Computed values

| compound | case | method | remark | E_B(As 3d) − E_B(As 3d, perfect crystal) [eV] |
|---|---|---|---|---|
| cubic GaAs | arsenic vacancy (V_As), charge -1, atom: As with 4 Ga at 2.44 to 2.49 Å, 4.0 Å from the defect | PBEsol ΔSCF on r²SCAN geometries | such values missed their lab check; one k-point can split like atoms by about 0.3 eV | -0.37 |